[DD-PBE0 on HSE06 geometries] α-alumina (#167), substitutional Hf on the Al site next to substitutional C on the Al site (HfAl–CAl), charge +1, spin 1/2, about C3 symmetry, nucleus: O with 4 Al at 1.84 to 2.00 Å, 3.86 Å from the atom with the most spin, mean of 3 alike (remark: this charge is never the stable one): ¹⁷O isotropic hyperfine coupling constant = -5.99 MHz, A_dip(¹⁷O) (A∥ = A_iso + 2A_dip) = -0.77 MHz, ¹⁷O quadrupolar coupling constant CQ = 2.64 MHz, Voronoi spin population of the atom = 0.004 electrons
[HSE06 hybrid DFT] monoclinic ZrO2 (P21/c), Nb on Zr's site next to Sr on Zr's site, charge -2, spin 1/2, about C1 symmetry, nucleus: O with 1 Zr at 1.99 Å, 1 Nb at 2.01 Å and 1 Sr at 2.44 Å, 2.01 Å from the atom with the most spin: ¹⁷O isotropic hyperfine coupling constant = 4.39 MHz, A_dip(¹⁷O) (A∥ = A_iso + 2A_dip) = -4.24 MHz, Voronoi spin population of the atom = 0.038 electrons, s contribution to the site's PAW-sphere spin magnetisation = -0.001 electrons, p-orbital spin population in the atom's PAW sphere = 0.005 electrons
[r2SCAN on HSE06 geometries] monoclinic hafnium oxide, substitutional Ta on the Hf site next to substitutional Sn on the Hf site (TaHf–SnHf), charge 0, spin 1/2, about C1 symmetry, nucleus: O with 3 Hf at 2.14 to 2.21 Å and 1 Sn at 2.21 Å, 2.21 Å from the atom with the most spin (remark: this charge is never the stable one; in a test radical the isotropic part was over 25% off the all-electron value): ¹⁷O isotropic hyperfine coupling constant = -79.9 MHz, A_dip(¹⁷O) (A∥ = A_iso + 2A_dip) = -10.0 MHz
[DD-PBE0 on HSE06 geometries] ordered Hf₀.₅Zr₀.₅O₂ (#7), substitutional Sr on the Hf site next to substitutional C on the O site (SrHf–CO), polar orthorhombic phase, Hf and Zr in alternate (001) planes, charge -1, spin 1/2, on the O site with 2 Hf and 1 Zr at a mean 2.11 Å, about C1 symmetry, nucleus: O with 1 C at 1.45 Å, 2 Zr at 2.27 to 2.28 Å and 2 Hf at 2.28 to 2.60 Å, 1.45 Å from the atom with the most spin: ¹⁷O isotropic hyperfine coupling constant = -8.79 MHz, A_dip(¹⁷O) (A∥ = A_iso + 2A_dip) = -14.0 MHz, ¹⁷O quadrupolar coupling constant CQ = -6.93 MHz, Voronoi spin population of the atom = 0.087 electrons